Simulation summary

According to HSE06 on r²SCAN geometries, an O atom (bonded to 1 In and 2 Zn; to 1 In and 3 Zn without the defect; 1.52 Å from the defect) at interstitial H (charge +1; as a hydroxyl; nearest metals Zn at 2.4 Å, Zn at 2.4 Å, Zn at 2.5 Å, In at 2.7 Å and Zn at 2.8 Å) in In-Ga-Zn oxide (amorphous, 1:1:2 metal atomic ratio) (remark: such values missed their lab check; a learned potential made the glass; includes a lasting rearrangement of the glass) has an oxygen-17 quadrupolar coupling C_Q of 2.94 MHz.
According to r²SCAN, an O atom (bonded to 1 In and 3 Ga at 1.91 to 2.33 Å) in In-Ga-Zn oxide (amorphous, 3:1:1 metal atomic ratio) (defect-free, melt-quenched sample 8) (remark: such values missed their lab check; a learned potential made the glass) has an oxygen-17 quadrupolar coupling C_Q of 3.33 MHz and an EFG asymmetry parameter η of 0.08.
At the HSE06 on r²SCAN geometries level, an O atom (bonded to 2 In, 1 Ga and 1 Zn; 3.17 Å from the defect) at interstitial H (charge +1; as a hydroxyl; nearest metals Zn at 2.5 Å, In at 2.8 Å, In at 2.9 Å, In at 3.0 Å and In at 3.0 Å) in amorphous In-Ga-Zn oxide (In:Ga:Zn = 10:1:1) (remark: such values missed their lab check; a learned potential made the glass; the structure isn't a minimum in HSE06; includes a lasting rearrangement of the glass) shows an oxygen-17 quadrupolar coupling C_Q of 2.86 MHz.
According to LAK on r²SCAN geometries, an O atom (bonded to 1 In and 2 Ga; 2.94 Å from the defect) at an O vacancy (charge 0; the missing O was bonded to 3 Ga; nearest metals Ga at 1.5 Å, Ga at 1.6 Å, Ga at 2.3 Å, In at 3.5 Å and Ga at 3.7 Å) in amorphous In-Ga-O with In:Ga = 1:5 (remark: such values missed their lab check; a learned potential made the glass; the sign means little, as η is near 1) has an oxygen-17 quadrupolar coupling C_Q of 4.79 MHz.
At the r²SCAN level, an O atom (bonded to 1 In and 2 Ga; 2.59 Å from the defect) at an O vacancy holding one H (charge -1; as H on metal; the missing O was bonded to 1 In, 1 Ga and 1 Zn; nearest metals Zn at 1.9 Å, Ga at 1.9 Å, In at 2.2 Å, Ga at 3.2 Å and In at 3.7 Å) in In-Ga-Zn oxide (amorphous, 3:2:1 metal atomic ratio) (remark: such values missed their lab check; a learned potential made the glass; metals trap two of the electrons, and in HSE06 such forms are almost never as stable as charge +1) shows an oxygen-17 quadrupolar coupling C_Q of 5.51 MHz and an EFG asymmetry parameter η of 0.55.
According to r²SCAN, an O atom (bonded to 2 Ga and 1 Zn; 2.85 Å from the defect) at interstitial H (charge +1; as a hydroxyl; nearest metals Ga at 2.4 Å, Ga at 2.4 Å, Ga at 2.8 Å, Zn at 2.9 Å and Ga at 3.0 Å) in In-Ga-Zn oxide (amorphous, 1:4:1 metal atomic ratio) (remark: such values missed their lab check; a learned potential made the glass) has an oxygen-17 quadrupolar coupling C_Q of 4.88 MHz and an EFG asymmetry parameter η of 0.50.
According to r²SCAN, an O atom (bonded to 3 In; 2.35 Å from the defect) at interstitial H (charge -1; as a hydroxyl; nearest metals Zn at 2.4 Å, Zn at 2.4 Å, In at 2.6 Å, In at 2.7 Å and Ga at 3.1 Å) in In-Ga-Zn oxide (amorphous, 5:1:6 metal atomic ratio) (remark: such values missed their lab check; a learned potential made the glass; it may ionize in a larger cell; metals trap two of the electrons, and in HSE06 such forms are almost never as stable as charge +1) has an oxygen-17 quadrupolar coupling C_Q of 4.58 MHz and an EFG asymmetry parameter η of 0.70.
According to HSE06 on r²SCAN geometries, an O atom (bonded to 4 In; 2.68 Å from the defect) at interstitial H (charge +1; as a hydroxyl; nearest metals In at 2.6 Å, In at 2.8 Å, In at 2.9 Å, In at 2.9 Å and In at 3.1 Å) in amorphous In-Zn-O with In:Zn = 5:1 (remark: such values missed their lab check; a learned potential made the glass) has an oxygen-17 quadrupolar coupling C_Q of 3.28 MHz.